First-principles data

Formula; Symmetry; Functional; Remark; Result
Ta2WB2; P4/mbm; r²SCAN; metallic, and in good metals electrons carry most of the heat; "electronic thermal conductivity by Wiedemann Franz at 300 K 37 W/(m K); bulk over shear modulus 1.37; longitudinal sound speed 6.24 km/s; transverse sound speed 3.80 km/s; mean sound speed 4.20 km/s; Debye temperature 543 K; minimum lattice thermal conductivity 1.5 W/(m K)"
Mg4Ba3Si4; Immm; r²SCAN; -; bulk modulus 46 GPa
La6N3S4Br; Pnma; r²SCAN; -; "energy above hull 0.0 meV/atom; cohesive energy 5.88 eV/atom; density 5.36 g/cm³"
AgIrTe2; R-3m; r2SCAN+rVV10; -; electron effective mass 0.26 electron masses